Computed values

Q: What does BEEF-vdW on rescaled rev-vdW-DF2 geometries give for Si-terminated C49-TiSi2(021) with subsurface interstitial S (axes a < c < b, 1.2 S atoms/nm², most stable site 2.37 to 4.73 Å deep) (remark: the same calculation in rev-vdW-DF2 missed its lab check on pure metals; the real surface would probably be partly covered by its own adatoms; metastable, as a structure with a displaced host atom lies over 1 eV lower)?
A: The absorption energy (μ_S = E(H2S) − E(H2), gas-phase references, exothermic negative) is 4.84 eV and the ΔE vs. S(ads) is 6.63 eV.